According to DFT (r2SCAN), an O atom (bonded to 2 In, 1 Ga and 1 Zn; 3.93 Å from the defect) at an O vacancy holding one H (charge -1; as H on metal; the missing O was bonded to 2 In and 1 Zn; nearest metals Zn at 1.7 Å, In at 1.7 Å, In at 2.3 Å, Zn at 3.2 Å and In at 3.3 Å) in a-InGaZnO4 (low density, 5.53 g/cc) (remark: not checked against measurements; a learned potential made the glass; metals trap two of the electrons, and in HSE06 such forms are almost never as stable as charge +1; without the cell's charged background, about 0.2 eV higher per unit of positive charge; with the core hole its sign may differ) has an initial-state O 1s binding-energy shift (relative to its element's mean in the defect-free film) of 0.66 eV and an initial-state O 1s binding-energy shift (relative to the same atom without the defect) of -0.05 eV.